Simulation summary

monoclinic Cu4AlGa2BS8 (space group C2, No. 5) | DFT-r2SCAN | E_f: -0.70 eV atom⁻¹
monoclinic Ca2HgBr6 (space group C2/m, No. 12) | rVV10 | electron effective mass: 0.34 m0
hexagonal Ti4C3Bi (space group P63/mmc, No. 194) | PET-OMat-S (machine-learned potential) | E_f: -0.72 eV atom⁻¹
monoclinic SrCa5O6 (010) surface (space group C2/m, No. 12), slab thickness = 10.3 Å | DFT-PBEsol | γ_surf: 1.63 J/m^2
rhombohedral YIn3Te4 (space group R-3m, No. 166), neutral vacancy on the Te sublattice (next to 3 In and 3 Y), supercell size: 32 atoms | DFT-PBEsol | electronic density of states near the Fermi level (within about 0.4 eV): 0.352 states/eV per atom
Y2Ag2Sn (space group P4/mbm), (100) surface, 11.4 Å film | DFT-PBEsol | electronic density of states near the Fermi level (within about 0.2 eV): 0.796 states/eV per atom
Sc3SiN, (100) slab, about 9 Å thick, orientation given in the ordered crystal's axes, with gallium in place of the outermost scandium | HSE03+SOC | calculated energy gap: 0.00 eV
InGa4Sb5 (space group Imm2), (010) surface, 10.9 Å film | DFT-PBEsol | E_vac − E_VBM: 4.43 eV